Simulation summary

Task: estimate the the RPA on two polymorphs result for orthorhombic potassium cyanide (space group #59).
Answer: change in the energy above the starting phase on going from DFT to RPA 0.0 meV atom⁻¹, energy above the starting polymorph (RPA) 0.0 meV atom⁻¹ and RPA lowering of the energy relative to the starting structure 0.0 meV atom⁻¹